First-principles data

At the r2SCAN with HSE06 band edges level, an interstitial H atom in Ge3O4 (space group P42/mbc) (at the chemical potential limit most favorable to the defect) shows a defect formation energy ΔHD,q (q = +1, EF = EV) of -0.11 eV, a defect formation energy ΔHD,q (q = 0, EF = EV) of 2.21 eV and a defect formation energy ΔHD,q (q = -1, EF = EV) of 3.73 eV. At the r2SCAN level, the (0 0 1) surface plane of La3SbO7 (space group Cmcm) (top layer 2 O, then LaSb, from the bulk band edges) shows a conduction band minimum below the vacuum level of 2.42 eV.